Calculated properties

With RPA@PBEsol, we obtain for CuCrTa2 [#225] (remark: doubtful: it includes the strain energy of another functional's geometry) a heat of formation of 0.12 eV per atom.

With MACE-MPA-0 (machine-learned potential), we obtain for InNa2SbI3Br3 [#1] a heat of formation of -1.02 eV per atom.

With BEEF-vdW, we obtain for WPbF6 [#148] (remark: doubtful: it includes the strain energy of another functional's geometry) a heat of formation of -2.36 eV per atom.

Calculations on LuSeF [#63] with r2SCAN yield a heat of formation of -3.11 eV per atom.

With mBEEF, we obtain for InFe8 [#139] (remark: doubtful: it includes the strain energy of another functional's geometry) a heat of formation of 0.04 eV per atom.

With r2SCAN+D3(BJ)-ATM, we obtain for Rh3Cu6In2Sn [C2/m] a heat of formation of -0.19 eV per atom.

With r2SCAN+rVV10, we obtain for ZnRb2GeSe4 [#121] a heat of formation of -0.97 eV per atom.

Calculations on TaCu3SSe3 [#160] with rSCAN (remark: doubtful: it includes the strain energy of another functional's geometry) yield a heat of formation of -0.64 eV per atom.

With PBEsol, we obtain for ScSb2InO6 [#146] a heat of formation of -1.92 eV per atom.

With LDA, we obtain for YLuB2 [P-1] (remark: doubtful: it includes the strain energy of another functional's geometry) a heat of formation of -0.42 eV per atom.

Calculations on AuV4SiC2 [#187] with r2SCAN yield a heat of formation of -0.53 eV per atom.

Calculations on BeCd2SeTe2 [#44] with r2SCAN+D4+SOC yield a heat of formation of -0.53 eV per atom.

Calculations on TaLi3O4 [#121] with r2SCAN+D3(BJ) (remark: doubtful: it includes the strain energy of another functional's geometry) yield a heat of formation of -2.67 eV per atom.

Calculations on CdIr5 [#123] with HSE06 yield a heat of formation of 0.08 eV per atom.

With BEEF-vdW, we obtain for SnCd2SiAs4 [#121] a heat of formation of -0.06 eV per atom.

Calculations on NaTaAs2 [I-42d] with rSCAN yield a heat of formation of -0.24 eV per atom.